First-principles data

r2SCAN+rVV10//rev-vdW-DF2 gives AlI₃ adsorbed on Al-terminated Al₃Ti(110) precovered with 6.4 I per nm² (periodic surface cell of 1.4 square nanometres) (remark: the same calculation in rev-vdW-DF2 missed its lab check on clean surfaces; the layer rearranges into a higher form than its reference, and a lower one may exist; an adsorbed state may be short-lived; it may split as it lands; the layer has a lower arrangement that the search missed) an E_ads (negative if bound) of 0.78 eV and a ΔΔE_ads vs. clean surface (positive = weaker binding) of 3.25 eV.
RPBE gives indium at the (112̄2)[11̄00] symmetric tilt grain boundary in hcp ruthenium (1 solute atom per 0.95 nm²) (remark: the same calculation in r2SCAN missed its lab check) a segregation energy at the preferred site with respect to the substitutional position in bulk Ru (negative = exothermic) of -0.57 eV.
HSE06-D3(BJ)//r2SCAN+rVV10 with a ωB97M-V cluster correction gives the etch step (*Ge)(*Si)GeH2 + H(g) → (*Si)GeH3 + *Ge• (H• breaking the Ge-Ge back bond; once the site has reacted with 1 H2) on Si₀.₅Ge₀.₅(100)-2×1 with one H saturating the dangling bond of each dimer atom (at a site with one Ge that starts bonded to H at 1.53, H at 1.54, Si at 2.39 and Ge at 2.43 Å, whose 2.43 Å bond breaks, 1.22 nm² cell) (remark: not checked against measurements; one random arrangement of the alloy) a product energy relative to the separated reactants of -1.03 eV.
r2SCAN+rVV10 predicts that the reaction O-SiH2(NHtBu)* + H2O2 → O-SiH(NHtBu)(OH)* + H2O (oxidant's insertion; following O-H* + SiH2(NHtBu)2 → O-SiH2(NHtBu)* + tBuNH2; the grafted Si is bonded to one O of the surface) on α-cristobalite SiO2(101) with 4.9 single silanols per nm² (1.63 nm² cell) has a TS bond length of the new Si-O bond of 1.98 Å, a H-O distance at the transition state (a bond that the reaction forms, shorter of two) of 1.58 Å, a H-O distance at the transition state (a bond that the reaction forms, longer of two) of 2.11 Å, a TS bond length of the scissile Si-H bond of 1.61 Å, a O-O distance at the transition state (a bond that the reaction breaks) of 1.81 Å and a TS bond length of the scissile O-H bond of 0.97 Å.
harmonic transition-state theory on r2SCAN+rVV10//rev-vdW-DF2 gives the reaction Ir(cod)(Cp)* → Ir(cyclo[CCH2CH2CHCHCH2CH2CH])(Cp)* + H* on Ir(100) (cod: 1,5-cyclooctadiene) (remark: the same calculation in rev-vdW-DF2 missed its lab check on barriers) a log10 of the forward rate constant in s⁻¹ at 200 °C of 5.7, a log10 of the forward rate constant in s⁻¹ at 300 °C of 7.0, a log10 of the forward rate constant in s⁻¹ at 400 °C of 7.9 and a reactive sticking coefficient at 300 °C (log10) of 0.0.
RPBE on r2SCAN geometries predicts that Ge on the Mo site in dimolybdenum carbide [Pbcn] (rich limits from the elemental reference phases or the onset of spontaneous vacancy formation, neglecting secondary compound phases) (remark: not checked against measurements) has a heat of solution of bulk germanium at the Mo-rich limit of 2.83 eV and a heat of solution of bulk germanium at the C-rich limit of 2.55 eV.
PW6B95-D3(BJ)//ωB97X-D3(BJ) gives the Nb(CH₃)₃Cl₂···N₂H₄ precursor complex on the gas-phase protolysis pathway to Nb(NH₂NH)(CH₃)₃Cl + HCl (calculated as a singlet) (remark: not checked against measurements) a H_rel (298 K, separated reactants as zero) of -60.3 kJ/mol.
r2SCAN+rVV10 gives an interfacial Ge dangling bond (Si₂Ge back-bonds) at SiO₂ on unstrained Si₀.₅Ge₀.₅(001) (0.9 Å into the Si0.5Ge0.5 from interface 1, total charge 0, reaction: Ge• + NH3 → Ge-NH2 + H) (remark: one path at one site in one model; the bonds that change differ from those named; the released atom ends up bonded, not free; not checked against measurements) an energy of the transition state with respect to the neutral dangling bond plus free NH₃ of 0.59 eV and an EFS relative to neutral DB + NH₃(g) of 0.50 eV.
rev-vdW-DF2 predicts that CH3CHCHC adsorbed on Si-terminated hexagonal MoSi2(10-11) has a shortest C–Si bond length between adsorbate and surface of 1.89 Å, a shortest C–Mo bond length between adsorbate and surface of 2.42 Å, a longest C-C bond length in the adsorbate of 1.52 Å and a C–H bond distance in the adsorbate of 1.10 Å.
PBEsol on HSE06 geometries predicts that Mg on Al's site next to Ti on Al's site in wurtzite AlN [P63mc] (charge +1, spin 1/2, about Cs symmetry, nucleus: Mg with 4 N at 1.98 to 2.21 Å, part of the defect, 2.21 Å from the atom with the most spin) (remark: the isotropic part lacks core polarization) has a ²⁵Mg Fermi contact term a_iso of 3.96 MHz and an axial component b of the ²⁵Mg hyperfine tensor (A∥ = A_iso + 2b) of -1.36 MHz.
HSE06 predicts that N substituting for O near the interface of Al₂O₃ on Al₀.₂₅Ga₀.₇₅N(0001) (interface 2 between Al₀.₂₅Ga₀.₇₅N (N face, (0001̄)) and amorphous Al₂O₃, 1.1 Å into the Al₂O₃, 3 Al nearest neighbours) (remark: one site in one model; shallow levels aren't counted) has a stable charge state at the VBM of Al₀.₂₅Ga₀.₇₅N of 1 e and a lowest-energy charge state with the Fermi level at the Al₀.₂₅Ga₀.₇₅N CBM of -1 e.
harmonic transition-state theory on optB88-vdW//rev-vdW-DF2 predicts that the fragmentation of surface-bound Rh(CH₂CHCH₂)(CO)₂ into surface-bound Rh(CH₂CHCH₂)(CO) and CO on the (211) face of rhodium initially covered by 7.5 CO/nm² (periodic surface cell of 1.07 square nanometres) (remark: the same calculation in rev-vdW-DF2 missed its lab check on clean surfaces' barriers; the layer rearranges into a higher form than its reference, and a lower one may exist; may be too fast, as any rise to the separated fragments isn't counted) has a log10 of the forward rate constant in s⁻¹ at 200 °C of 6.6, a log10 of the forward rate constant in s⁻¹ at 300 °C of 7.7 and a log10 of the forward rate constant in s⁻¹ at 400 °C of 8.5.
PBEsol on HSE06 geometries gives C on O's site next to N on O's site in monoclinic ZrO2 [P21/c] (charge 0, spin 1/2, on the O site with 4 Zr at a mean 2.21 Å and the O site with 3 Zr at a mean 2.09 Å, about C1 symmetry) (remark: this charge is never the stable one) a total spin population on the C atoms of 0.33 electrons, a total spin population on the N atoms of 0.32 electrons, a total spin population on the O atoms of 0.14 electrons and a total spin population on the Zr atoms of 0.21 electrons.
DD-PBE0 on HSE06 geometries gives interstitial H in ZrSiO4 [I41/amd] (charge 0, spin 1/2, about C1 symmetry, nucleus: Zr with 8 O at 2.16 to 2.34 Å and 1 H at 2.53 Å, with the most spin) (remark: hardly checked against measurements for such a metal; this charge is never the stable one; much of the isotropic part may be the PAW potential's error; the isotropic part is numerically unsure by about 3 MHz; the orbital term is left out, and may be large; the isotropic part lacks core polarization) a ⁹¹Zr Fermi contact term A_iso of 179 MHz.
rev-vdW-DF2 on r2SCAN+rVV10 geometries predicts that the reaction Ge-O + NH3 → Ge-NH2 + H-O of one molecule with one Ge-O bond in vitreous GeO₂ (scission of a representative 1.77 Å bond, with 4 O around the attacked germanium and 2 Ge subtending 113° at the leaving oxygen) (remark: not checked against measurements; a learned potential made the glass; other bonds change too) has a ΔE(free molecule + empty glass → pre-reaction complex) of -1.15 eV.
PBEsol ΔSCF on r2SCAN+rVV10 geometries predicts that a surface O atom (bonded to 2 Hf, and to Si of the adsorbate; accepting an H bond from O; 0.2 Å below the adsorbate-free surface's top heavy atom) beside intact adsorbed SiF4 on hydroxylated monoclinic HfO₂ (001) facet with 7.6 μ-OH groups per nm² (surface coverage 0.95 nm⁻²) (remark: its lab check passed, but had no case like this) has an O 1s core ionization energy (relative to the vacuum level of the surface with no adsorbate, calibrated using one experimental peak) of 536.50 eV and an O 1s CLS relative to the substrate component of 1.09 eV.